| Crystal | Space group | Theory | Result |
|---|---|---|---|
| Rb2CdNiF6 | Fm-3m | r2SCAN+U | spacing between the uppermost valence band and the next one of like spin 0.30 eV |
| Ag2PdAuCl6 | P1 | r2SCAN+rVV10 | spacing between the uppermost valence band and the next one of like spin 0.23 eV |
| CuZn11Mo12O48 | P1 | DFT-r2SCAN | spacing between the uppermost valence band and the next one of like spin 0.35 eV; splitting between the highest spin-up and highest spin-down valence states 0.17 eV |
| La4VOSe6 | P6_3mc | DFT-r2SCAN | spacing between the uppermost valence band and the next one of like spin 0.00 eV |
| quadruple perovskite DyCu3Fe4O12 | Im-3 | r2SCAN+U | spacing between the uppermost valence band and the next one of like spin 0.00 eV |
| Cs7Fe4Te8 | Cc | r2SCAN+rVV10 | spacing between the uppermost valence band and the next one of like spin 0.01 eV |
| Rb2LiVI6 | C2/m | r2SCAN+U+rVV10 | spacing between the uppermost valence band and the next one of like spin 0.03 eV |
| Ba3Ir2NbO9 | P6_3/mmc | DFT-r2SCAN | spacing between the uppermost valence band and the next one of like spin 0.00 eV |